crystal	space group	case	theory	remark	²⁹Si a_iso [MHz]	²⁹Si dipolar hyperfine coupling T (A∥ = a_iso + 2T) [MHz]
4H-SiC	P63mc	Cr on Si's site, 4H polytype, charge +1, spin 1/2, on the hexagonal site of Si, about C1 symmetry, nucleus: Si with 4 C at 1.87 to 1.91 Å, 3.11 Å from the atom with the most spin	PBEsol on HSE06 geometries	the isotropic part lacks core polarization	-33.0	-2.67